vdW-DF-cx predicts that BaCaNb2O6 [Fm-3m] has a compression modulus of 188 GPa.

revPBE predicts that ordered Ge0.25Si0.75O2 [Fmm2] (remark: doubtful: it includes the strain energy of another functional's geometry) has a ΔHf of -2.22 eV per atom.

GGA-PBEsol gives BaSrZrSnO6 [P4/nmm] an energy relative to the F-43m ordering of 17.50 meV per atom.

GGA-PBE gives FeRu [P4/mmm] (+1% strain applied along the [100] axis) (remark: doubtful) a mean atomic volume of 12.2 Å^3/atom.